Formula, Symmetry, Functional, Remark, "Energy of mixing ΔE_mix (reference states: CsHgBrI2 and CsHgBrCl2, both in space group P21/m) [meV per atom]"
ordered CsHgBrI1.5Cl0.5, "Pm, monoclinic", LDA, doubtful: it includes the strain energy of another functional's geometry, 4.233
ordered CsHgBrI0.5Cl1.5, "Pm, monoclinic", r2SCAN, doubtful: the cell and its end members may not have kept one structure, 5.222